DFT results

DFT-PBEsol predicts that LaZnAl<sub>3</sub> (I-4m2, tetragonal) has a formation enthalpy of -0.38 eV/atom.
hybrid DFT (HSE06) gives Ag<sub>2</sub>LiAsSe<sub>4</sub> (I-4, tetragonal) an atomic volume of 25.4 A^3/atom.
HLE17 predicts that Cu<sub>2</sub>NiSiO<sub>4</sub> (P2/m, monoclinic) (uniaxial strain ∥ [001]: +1.6%, transverse dimensions constant) has a net magnetization of 0.25 μB per atom.
hybrid DFT (HSE06) gives LaTaO<sub>4</sub> (I4<sub>1</sub>/a, tetragonal) a formation enthalpy of -3.39 eV/atom.
DFT (r2SCAN) predicts that CuInGeS4 (I-4) has a frequency of the lowest Γ-point optical mode (negative values denote imaginary frequencies) of 84.14 cm^-1, a mean electronic dielectric constant ε<sub>∞</sub> of 6.673, a mean phonon thermal conductivity κ<sub>ph</sub> at a temperature of 300 K of 7.606 W/mK, a κ<sub>lat</sub> ⊥ c at 300 K of 6.527 W/mK, a κ<sub>L</sub> along the c axis at 300 K of 9.765 W/mK and a κ<sub>l</sub>,avg (300 K, no isotope scattering) of 7.695 W/mK.
hybrid DFT (HSE06) predicts that ordered LiIn<sub>0.5</sub>Al<sub>0.5</sub>Se<sub>0.5</sub>S<sub>1.5</sub> (P1, triclinic) has a calculated energy gap of 3.78 eV.
hybrid DFT (HSE06) gives SiGe (P63mc) (+1% biaxial strain in the (10-10) plane, other dimensions held) a mean nearest-neighbour distance of 2.411 Å, a shortest Ge–neighbor distance in the first coordination shell of 2.410 Å and a maximum first-shell bond length around germanium of 2.441 Å.
DFT (r2SCAN) predicts that Pd<sub>2</sub>GaAl<sub>2</sub> (P-3m1, trigonal) has a formation enthalpy of -0.72 eV/atom.
DFT-PBEsol predicts that Be<sub>2</sub>Ti (P6/mmm, hexagonal) has a ρ<sub>0λ</sub> within the basal plane of 10.00 10⁻¹⁶ Ω m² and an out-of-plane (c-axis) ρλ product of 7.257 10⁻¹⁶ Ω m².
DFT-PBEsol predicts that Sc<sub>3</sub>Cu<sub>2</sub>Sn<sub>3</sub> (P-62m, hexagonal) has a bulk modulus of 77 GPa.
OFR2 predicts that PbZn3Se2Te2 (Cm) has an atomic volume of 27.6 A^3/atom.
PBEsol+D3(BJ) gives BaSrHgSb<sub>2</sub> (Cmc2<sub>1</sub>, orthorhombic) a bulk modulus of 45 GPa.
DFT (r2SCAN) gives ordered Mg<sub>0.5</sub>Zn<sub>0.5</sub>Se<sub>0.25</sub>Te<sub>0.75</sub> (Cm, monoclinic) (lattice fixed to that of Mg<sub>2</sub>Zn<sub>2</sub>STe<sub>3</sub>) a total (electronic + ionic) dielectric constant of 8.5.
MACE-MPA-0 (machine-learned potential) gives Ti3Ni (P4/mmm) a formation enthalpy of -0.20 eV/atom.
ωB97X predicts that ordered In<sub>0.5</sub>Al<sub>0.5</sub>N (P3m1, trigonal) (at 2.5 GPa) has an atomic volume of 12.7 A^3/atom.
DFT (r2SCAN) gives ordered AuIn<sub>0.5</sub>Ga<sub>0.5</sub>O<sub>2</sub> (Pnnm, orthorhombic) a frequency of the lowest Γ-point optical mode (negative values denote imaginary frequencies) of 39.05 cm^-1, a mean phonon thermal conductivity κ<sub>ph</sub> at a temperature of 300 K of 13.32 W/mK and a κ<sub>l</sub>,avg (300 K, no isotope scattering) of 13.35 W/mK.